Calculations on the neutral point defect Vac_{Ru} (next to 4 Al, 2 Co, 4 Ru and 4 Ta) in TaRu₃Co₂Al₄ (Amm2, No. 38) (40-atom supercell) with DFT (PBEsol) yield a density of states within about 0.4 eV of the Fermi energy of 0.460 states/eV per atom, a total spin moment ms of the cell of 0.000 Bohr magnetons and a highest spin magnetic moment among all atomic sites of 0.000 Bohr magnetons. Calculations on a (11-20)-oriented slab of KCuCl₂ (ca. 10 Å thick, in the ordered crystal's own setting, outermost K sites occupied by Cs) with HISS yield a computed Eg^dir of 5.452 eV. With DFT-LDA, we obtain for a 2D sheet of ordered PtSe₁.₅Te₀.₅ (P2/m, No. 10) (2L) a density of states within about 0.2 eV of the Fermi energy of 0.247 states/eV per atom. Calculations on SrYO (C2/m) with r2SCAN+D3(BJ)-ATM yield a formation enthalpy of -2.1 eV/atom. With PET-OMat-S (machine-learned potential), we obtain for the point defect Zn_{Al} in Sc₆Al₂CO (Fm-3m, No. 225) (1 out of 8) a ΔE_sub of 0.4 eV. With HSE06 hybrid DFT, we obtain for a (001)-oriented surface of ZrNbO₄ (C2/m, No. 12) (19.2 Å thick film) (remark: doubtful: it includes the strain energy of another functional's geometry) a surface energy of 0.8 J m-2. With HSE06 hybrid DFT, we obtain for Sc3PdO (I4/mcm) a computed energy band gap of 0.0 eV. With r2SCAN-L, we obtain for the point defect P_{Te} in Zr₇Te (Fm-3m, No. 225) (1 out of 4) (remark: doubtful: it includes the strain energy of another functional's geometry) a ΔE_sub of 0.2 eV. With r2SCAN+SOC, we obtain for Ca₂Au₃InAl₄ (P-4m2, No. 115) a density of states within about 0.4 eV of the Fermi energy of 0.378 states/eV per atom. With HSE06 hybrid DFT, we obtain for the neutral point defect Ti_{Zn} in Ti₆ZnAs₂ (P31m, No. 157) (54-atom supercell, referenced to the pure elements) (remark: doubtful: it includes the strain energy of another functional's geometry) a defect formation energy of 1.0 eV. Calculations on Ti2GaGe3 (Pm) with DFT-LDA yield a computed energy band gap of 0.0 eV. With HSE06 hybrid DFT, we obtain for a (11-20)-oriented surface of Rb₂LiRhBr₆ (P-3m1, No. 164) (7.3 Å thick film) a computed Eg^dir of 3.208 eV.